{"formula": "amorphous AlF3 model", "case": "reaction Al* + 3 F* + 3 SiH4(g) → Al vacancy + AlH3(g) + 3 SiH3F(g) at a top Al atom (originally bonded to 5 F), 1.39 nm² surface cell", "xc": "rev-vdW-DF2//r2SCAN+rVV10", "remark": "r2SCAN+rVV10 missed its lab check on which materials etch; one site of one small amorphous model", "total reaction energy per atom removed [eV]": 5.49}
{"formula": "a-InGaZnO4 at a low density of 5.24 g/cm³", "case": "O atom (neighbours Ga at 1.90 Å (which has 4 O), Ga at 1.96 Å (3 O), Ga at 1.99 Å (4 O); 2.03 Å from the defect) at an O vacancy (charge 0; the missing O was bonded to 2 Ga and 1 Zn; nearest metals Ga at 1.7 Å, Ga at 1.8 Å, Zn at 1.9 Å, Zn at 2.9 Å and Zn at 3.6 Å)", "xc": "r2SCAN meta-GGA", "remark": "such values missed their lab check; a learned potential made the glass; the sign means little, as η is near 1", "NQCC C_Q for ¹⁷O [MHz]": -6.00, "quadrupolar asymmetry parameter ηQ": 0.91}
{"formula": "a free-standing (111) film of 5 cation layers cut from monoclinic (P21/c) Hf0.5Zr0.5O2", "case": "Hf and Zr in alternate planes, with 2 × (O replaced by NH) on each face per 49 Å² cell", "xc": "r2SCAN+rVV10", "remark": "the same calculation in HSE06 missed its lab check; sensitive to the arrangement of H; the k-mesh can miss a band edge", "average bulk-referenced IP of the two surfaces [eV]": 6.31}
{"formula": "Ho-doped monoclinic Hf0.5Zr0.5O2 (P21/c) with Ho on 6.25% of cation sites and charge-compensating vacancies on 1.56% of O sites", "case": "fully relaxed, single Hf15Zr15Ho2O63 SQS", "xc": "r2SCAN+rVV10", "remark": "not checked against measurements", "arithmetic mean of the Voigt and Reuss bulk moduli [GPa]": 191, "GH [GPa]": 92}
{"formula": "the product complex of the gas-phase ligand exchange HfI4 + Al(CH3)3 → Hf(CH3)I3 + Al(CH3)2I", "case": "singlet", "xc": "ωB97X-D3(BJ)", "Hf–I distance (bond broken in the reaction) [Å]": 2.87, "Mayer bond order (MBO) of the Hf–I bond cleaved during the reaction": 0.67, "Al–C distance (bond broken in the reaction) [Å]": 4.42, "Mayer bond order (MBO) of the Al–C bond cleaved during the reaction": 0.00, "Hf–C distance (bond formed in the reaction) [Å]": 2.16, "hafnium-carbon bond order from Mayer analysis for the bond that the reaction forms": 1.22}
{"formula": "free-standing HfO2 slab (parent phase: polar orthorhombic Pca21, orientation: (001), cation layers: 8)", "case": "polar axis: c, supercell: 1×2, negative-to-positive face transfer: 1 O²⁻ per 52 Å²", "xc": "r2SCAN+rVV10", "remark": "not checked against measurements", "effective coordination number (ECoN) of cation layer 1 from the positive polar face": 4.8, "effective coordination number (ECoN) of cation layer 2 from the positive polar face": 6.6, "effective coordination number (ECoN) of cation layer 3 from the positive polar face": 6.9, "effective coordination number (ECoN) of cation layer 4 from the positive polar face": 6.8, "effective coordination number (ECoN) of cation layer 5 from the positive polar face": 6.8, "effective coordination number (ECoN) of cation layer 6 from the positive polar face": 6.8}
{"formula": "aqueous Si-N bond scission in Si(NHSiH3)2(NH2)-NH2 (a cluster representing silicon nitride) by HF in the presence of H3O⁺", "case": "with 3 extra water molecules treated explicitly, 1 mol L⁻¹ preassembled etchant, via an associative pathway", "xc": "ωB97M-V/C-PCM//B3LYP-D4", "remark": "this method missed its lab check", "reactant-complex free energy at 25 °C, referenced to the free reactants [kJ mol⁻¹]": -29.1, "free energy of TS1 with respect to the isolated reactants at 25 °C (Si–F formation with 2 H transfers) [kJ mol⁻¹]": -17.0, "G(first intermediate, adduct) − G(separated reactants) at 25 °C [kJ mol⁻¹]": -56.6, "G_rel of intermediate 2 (adduct, 25 °C, reference: reactants at infinite separation) [kJ mol⁻¹]": -107.6, "Gibbs free energy of the product complex relative to the separated reactants at 25 °C [kJ mol⁻¹]": -159.9}
{"formula": "Hf(NMe2)4 adsorbed on hydroxylated monoclinic ZrO2(-111), with 4.5 bridging OH per nm²", "case": "molecular adsorption, coverage 0.75 nm⁻²", "xc": "r2SCAN+rVV10", "remark": "not checked against measurements; a bond of the surface opens", "energy of adsorption, negative when adsorption is favorable [eV]": -2.99}
{"formula": "CHNH2* → CHNH* + H* on Mo(321)", "xc": "optB88-vdW//rev-vdW-DF2", "remark": "not checked against measurements", "surface reaction energy ΔE, each adsorbate in its own cell [eV]": -1.04}
{"formula": "the reaction SiHOC(CH3)(CHC(CH3)(O))* → SiOC(CH3)(CHC(CH3)(O))* + H* on Ni/Si-terminated NiSi(010) (axes b < a < c)", "xc": "optB88-vdW//rev-vdW-DF2", "remark": "not checked against measurements", "surface reaction energy ΔE, each adsorbate in its own cell [eV]": -0.22}
{"formula": "Lu–Hf pair (neutral atoms, isolated)", "case": "lowest state found, impact parameter b = 0, vs. Ecm", "xc": "scalar-relativistic r2SCAN", "remark": "not checked against measurements; lacks spin-orbit coupling, which matters here", "closest-approach distance at 1 eV [Å]": 2.024, "closest-approach distance at 3 eV [Å]": 1.893, "closest-approach distance at 10 eV [Å]": 1.680, "closest-approach distance at 30 eV [Å]": 1.451, "closest-approach distance at 100 eV [Å]": 1.190}
{"formula": "gas-phase reaction Ba(NEtMe)2 → Ba(NHMe)(NEtMe) + C2H4", "xc": "ωB97M(2)//PBE0-D3(BJ)", "remark": "not checked against measurements", "enthalpy change of the reaction at 298 K [kJ mol⁻¹]": 86.8}
{"formula": "gas-phase electron-impact dissociative ionization e + AlCl(NH3) → Al(NH3)⁺ + Cl + 2e", "xc": "PBE0-D3(BJ)//ωB97X-D3(BJ)", "remark": "not checked against measurements", "thermodynamic energy threshold E_thr at 0 K [eV]": 10.10}
{"formula": "the reaction Si3H8* → SiH3SiH2* + SiH3* on Si-terminated CoSi2(111) precovered with 16.1 Si per nm²", "case": "1.12 nm² cell", "xc": "RPBE//rev-vdW-DF2", "remark": "not checked against measurements", "surface reaction energy ΔE, each adsorbate in its own cell [eV]": -1.05}
{"formula": "hydroxylated α-Al2O3(0001) slab carrying 15.3 bridging OH groups per square nanometer of surface", "case": "surface O atom (bonded to H and 2 Al, and to Zr of the adsorbate; donating 2 H bonds to O; 0.1 Å above the adsorbate-free surface's top heavy atom) beside intact adsorbed Zr(NEtMe)4, adsorbate coverage of 0.73 per nm²", "xc": "PBEsol ΔSCF on r2SCAN+rVV10 geometries", "remark": "its lab check passed, but had no case like this", "BE(O 1s) relative to E_vac of the surface prior to adsorption (single-line experimental calibration) [eV]": 535.42, "O 1s binding energy shift relative to the substrate peak [eV]": 1.08}
{"formula": "cleavage of the Si–O bond by HF in water for the Si(OH)3-OSiH3 cluster model of SiO2", "case": "no further explicit waters, etchant at 1 mol/L, associative path", "xc": "DLPNO-CCSD(T)/CBS//B3LYP-D4 plus ωB97M-V/SMD solvation", "remark": "this method missed its lab check", "reactant-complex free energy at 25 °C, referenced to the free reactants [kJ mol⁻¹]": 10.4, "activation free energy ΔG‡ from the isolated reactants to TS1 at 25 °C (H transfer with formation of the Si-F bond) [kJ mol⁻¹]": 107.4, "G_rel of the intermediate (adduct, 25 °C, separated reactants as reference) [kJ mol⁻¹]": 9.8, "Gibbs energy of the Si–O cleavage/H-transfer transition state TS2 at 25 °C relative to the reactants at infinite separation [kJ mol⁻¹]": 102.6, "Gibbs free energy of the product complex relative to the separated reactants at 25 °C [kJ mol⁻¹]": -3.7}
{"formula": "the aqueous cleavage of the Si-N bond of SiH3-NHSiH3 (a cluster model of hydrogen-rich nitride or polysilazane) by H3PO4", "case": "3 further explicit waters, etchant at 1 mol/L, direct path with no adduct", "xc": "PBE0-D3(BJ)/SMD//B3LYP-D4", "remark": "this method missed its lab check; ωB97M-V's Si-N barriers are far below those from measured etch rates", "Gibbs free energy barrier at 25 °C (largest rise from the reactants or any preceding minimum) [kJ mol⁻¹]": 51.8, "log10 of the Eyring rate constant per bond (s⁻¹) at 25 °C and 1 M etchant": 3.7}
{"formula": "the gas-phase ion-pair formation e⁻ + SiH3(OAc) → SiH2(OAc)⁺ + H⁻ + e⁻", "xc": "PBE0-D3(BJ)//ωB97X-D3(BJ)", "remark": "not checked against measurements", "thermodynamic energy threshold E_thr at 0 K [eV]": 9.24}
{"formula": "tetragonal P42/nmc phase of HfO2 with La (12.5% of cation sites) and Ti (6.25% of cation sites), charge-balanced by vacancies on 3.12% of the O sublattice", "case": "fully relaxed, single Hf26La4Ti2O62 SQS", "xc": "r2SCAN+rVV10", "remark": "not checked against measurements; the tetragonal cell is distorted, and is tetragonal only on average", "arithmetic mean of the Voigt and Reuss bulk moduli [GPa]": 200, "GH [GPa]": 70}
{"formula": "electron-attachment-induced cleavage of vapor-phase WH2Cl into neutral WH2 and the atomic chlorine anion", "xc": "ωB97M-V//ωB97X-D3(BJ)", "remark": "not checked against measurements", "thermodynamic energy threshold E_thr at 0 K [eV]": 0.93}
{"formula": "hydrogenated amorphous silicon carbide (SiC:H) with 42% H (modelled as Si40C44H60)", "case": "reaction Si-C + H2 → Si-H + H-C of one molecule with one Si-C bond, at one 1.89 Å bond picked as typical, with the attacked Si bonded to 4 C, and the leaving C to 2 H and 2 Si at angles of 105°, 107° and 115° to the bond", "xc": "r2SCAN on r2SCAN+rVV10 geometries", "remark": "the same calculation in r2SCAN+rVV10 missed its lab check on reaction energies; the glass is a bond-switching model", "ΔE_rxn (vs. free molecule + empty glass, negative = favourable) [eV]": 0.65}
{"formula": "amorphous SiO2 with 4.1 OH per nm²", "case": "Cl atom (in C3H7Cl2Si; bonded to Si; one of 2 alike) of the adsorbed product of the step O-H* + Si(nPr)Cl3 → O-Si(nPr)Cl2* + HCl, coverage 0.69 per nm²", "xc": "HSE06 ΔSCF on r2SCAN+rVV10 geometries", "remark": "its lab check passed, but had no case like this; one small patch, and a learned potential made the glass; the surface is metastable, as it has a lower form; the product may have lower forms", "BE(Cl 2p3/2) relative to E_vac of the surface prior to adsorption (single-line experimental calibration) [eV]": 205.78}
{"formula": "monoclinic Mo8P5", "sg": "Pm, monoclinic", "xc": "r2SCAN+rVV10//rev-vdW-DF2", "remark": "not checked against measurements", "harmonic Gibbs free energy of formation at 200 °C from solid Mo and black phosphorus [eV atom⁻¹]": -0.522, "harmonic Gibbs free energy of formation at 300 °C from solid Mo and black phosphorus [eV atom⁻¹]": -0.520, "harmonic Gibbs free energy of formation at 400 °C from solid Mo and black phosphorus [eV atom⁻¹]": -0.518}
{"formula": "As–Lu pair (neutral atoms, isolated)", "case": "lowest state found, impact parameter b = 0, vs. Ecm", "xc": "scalar-relativistic LDA", "remark": "not checked against measurements", "closest-approach distance at 1000 eV [Å]": 0.664, "closest-approach distance at 3000 eV [Å]": 0.4874}
{"formula": "surface reaction CCHCHCHCCH2CH2CO(ads) + O(ads) → CCHCHCHCCHCH2CO(ads) + OH(ads) on Rh(211)", "xc": "r2SCAN+rVV10//rev-vdW-DF2", "remark": "not checked against measurements; the slab's lower magnetic state isn't used", "surface reaction energy ΔE, each adsorbate in its own cell [eV]": -0.64}
{"formula": "β-Si3N4", "case": "defect pair of a C substitutional on Si and a C substitutional on Si (CSi–CSi), charge +1, spin 1/2, about Cs symmetry, nucleus: Si with 4 N at 1.72 to 1.76 Å, 3.11 Å from the atom with the most spin, mean of 2 alike", "xc": "HSE06 hybrid DFT", "remark": "the isotropic part lacks core polarization", "isotropic hyperfine constant a(²⁹Si) [MHz]": 2.93, "²⁹Si anisotropic hyperfine parameter b (with A∥ = a + 2b) [MHz]": -0.59}
{"formula": "vacancy-compensated Ca-doped Pca2₁ Hf0.5Zr0.5O2, Ca on 3.12% of cation sites and vacancies on 1.56% of O sites", "case": "(111) layer biaxially strained by +1%, one Zr16Hf15CaO63 quasirandom cell, no configurational averaging", "xc": "r2SCAN+rVV10", "average AIM (Bader) charge of Ca [e]": 1.58, "average AIM (Bader) charge of Hf [e]": 2.73, "average AIM (Bader) charge of Zr [e]": 2.69, "average AIM (Bader) charge of O [e]": -1.36}
{"formula": "gas-phase dissociative ionization e⁻ + SeEtF → SeF + C2H5⁺ + 2 e⁻", "xc": "B2GP-PLYP-D3(BJ)//ωB97X-D3(BJ)", "remark": "not checked against measurements", "thermodynamic energy threshold E_thr at 0 K [eV]": 10.71}
{"formula": "Mg_Ti at the 180° (100) domain wall in tetragonal PbTiO3", "case": "a, b lattice-matched to SrTiO3, defect charge -2 e, position (0.5, 0.5, 0.5) in fractions of the non-polar parent unit cell, 1 defect/65 Å² of domain wall", "xc": "HSE06 on r2SCAN+rVV10 geometries", "remark": "not checked against measurements; uncorrected for its images' field, which can attract the wall", "defect binding energy at the domain wall, where positive values favor binding [eV]": 0.209, "abs(ΔE) between the two domains [eV]": 0.001}
{"formula": "diamond cubic Si", "sg": "Fd-3m, cubic", "case": "substitutional Mn (MnSi), charge -1, spin 2, about Cs symmetry, nucleus: Si with 4 Si at 2.33 to 2.36 Å, 3.87 Å from the atom with the most spin, mean of 2 alike", "xc": "DD-PBE0 on HSE06 geometries", "remark": "may be spin-contaminated; the isotropic part lacks core polarization", "isotropic hyperfine constant a(²⁹Si) [MHz]": -4.77, "²⁹Si anisotropic hyperfine parameter b (with A∥ = a + 2b) [MHz]": -0.38}
{"formula": "interstitial H near the interface of SiO2 on the polar faces of 4H-SiC (model 3)", "case": "5.0 Å into the 4H-SiC from interface 1, the Si face, (0001), of 4H-SiC against SiO2, bonded to 1 C + 1 Si at charge +1, bonded to 4 Si at charge -1", "xc": "HSE06 hybrid DFT", "remark": "one site in one model", "net spin moment of the cell at charge +1 [μ_B]": 0.00, "closest-neighbor bond length of the H atom, to C, charge state +1 [Å]": 1.104, "Q(H) from IAO analysis, charge state +1 [e]": 0.24}
{"formula": "otherwise H-covered 4H-SiC(11-20)", "case": "band of the antisymmetric deformation of SiH3 bonded to C (the higher in wavenumber of 2 such; one mode per cell) at the reacting site after the step SiH4(g) → SiH3* + H* (at two bonded surface atoms (bare Si and bare C)), 1.1 nm² cell", "xc": "rev-vdW-DF2", "remark": "the product may have lower forms", "harmonic vibrational wavenumber ν̃ [cm^-1]": 960}